First-principles data

crystal, symmetry, functional, largest local d moment surviving at long times in the paramagnet [μB], instantaneous d-shell moment (maximum over sites) [μB]
ordered Hf0.5Ti0.5WO4, Imm2, PBEsol+DMFT, 0.140, 1.228